Simulation summary

At the HISS level, a cadmium substitutional on indium in InZnAg (P3m1, No. 156) (substitution level 1/9) (remark: doubtful) shows a N(E) within ~0.4 eV of EF of 0.249 states/eV per atom.